- bare monoclinic HfO2(-111), F atom (in F5Mo; bonded to Mo; one of 3 alike) of reacted MoF6 (split into F5Mo (on Hf and O) and F (on Hf)), coverage 0.76 per nm²: PBEsol ΔSCF on r²SCAN+rVV10 geometries (remark: its lab check passed, but had no case like this; other products may be lower; less sure, as electrons probably drifted into a level that the hole pulls down) F 1s BE (vs. E_vac of the adsorbate-free surface, one-point calibration to experiment) 690.30 eV
- AlH₂F on Al/Ni-terminated NiAl(110): RPBE//rev-vdW-DF2 (remark: the same calculation in rev-vdW-DF2 missed its lab check) adsorption energy, with more negative values meaning stronger binding -1.41 eV, energy of formation from Al(s), HF(g) and H₂(g) -1.83 eV
- Cl₂ adsorbed on a bare anatase TiO₂(101) slab, non-dissociative adsorption, θ = 0.86 nm⁻²: HSE06-D3//r²SCAN+rVV10 (remark: not checked against measurements) E_ad (negative values indicate attraction to the surface) -0.46 eV
- substitutional Cl at the O site in a-InGaZnO with In:Ga:Zn = 1:1:2, O site originally coordinated by two Zn (1.94, 2.00 Å), In (2.12 Å) and Ga (2.14 Å), E_F at the CBM, referenced to ½Cl₂ and ½O₂: HSE06 (remark: a learned potential made the glass; not checked against measurements; one site in one model; includes a lasting rearrangement of the glass) formation energy in charge state -1 3.30 eV
- orthorhombic In2 Ir1 La1 (Cmcm, no. 63), r²SCAN geometry, a < c < b setting: r²SCAN+SOC + Boltzmann transport with a constant mean free path (remark: the same calculation in r2SCAN missed its lab check; the mean Hall coefficient's sign depends on the scattering that is assumed) apparent Hall density at T = 295 K based on the magnitude of the average R_H 2.27 ×10²² cm⁻³, Hall mobility per nm of mean free path at 295 K 1.37 cm²/(V s)
- SiBr₃(ads) → SiBr₂(ads) + Br(ads) on the Mo(111) surface: optB88-vdW//rev-vdW-DF2 (remark: not checked against measurements) reaction energy with each species adsorbed separately -1.00 eV
- hydroxylated α-cristobalite SiO₂(101) (4.9 OH/nm², single silanols), etch step (*O)SiF3 + SF4(g) → *OSF3 + SiF4(g) (SF4 breaking the last Si-O back bond; once the site has reacted with 2 HF), cell area 1.63 nm²: rev-vdW-DF2//r²SCAN+rVV10 (remark: not checked against measurements; a better way to the gas may need less) desorption energy of the gas-phase product 0.19 eV
- clean Cu₂O(111), ordered monolayer of the carboxylic acid C7H6O2 (R-COOH → RCOO* + H*, R = phenyl, H* on a surface anion), 4.84 × 10¹⁴ molecules/cm², 3 per cell: rev-vdW-DF2 (remark: this kind of calculation missed its lab check; such changes were mostly too negative; a non-stoichiometric surface may be more stable; not every molecule is bonded to the surface; protons moved, so the layer isn't quite the equation's product; includes a rearrangement of the surface) work function shift ΔΦ on coating (vacuum-level step, excluding band bending) -1.71 eV